Calculated properties

trigonal Mg$_2$SnS$_4$ in P-3m1 by DFT-PBEsol → minimum optical phonon frequency ω$_{min}$ at the Γ point (imaginary modes negative) 77.05 cm-1, mean high-frequency relative permittivity 5.769, direction-averaged n(0) 2.402
monoclinic GeSi$_{13}$ in Cm, uniaxial [010] strain of +1.6% by DFT (r2SCAN) → a-axis lattice constant 16.72 Å, lattice parameter b 3.920 Å, unit cell dimension c 9.422 Å, density ρ 2.536 g/cc, ⟨d$_{NN}$⟩ 2.358 Å, shortest Ge–neighbor distance in the first coordination shell 2.399 Å
LiScBi2O6 in R3 by DFT (r2SCAN) → cell volume per atom 13.8 A^3/atom
C6H8B2Te4 in P-1, at 0.5 GPa by r2SCAN+D3(BJ) → electron effective mass m* 1.41 m0